Computed values

At the HSE06 level, Ni incorporated on the Hf sublattice (NiHf) in monoclinic HfO₂ (net spin moment: 2 μB for charge -2, 1 μB for charge -3) (remark: such values missed their lab check) shows an E_rel (q = -2, from the q = -3 geometry) of 1.61 eV.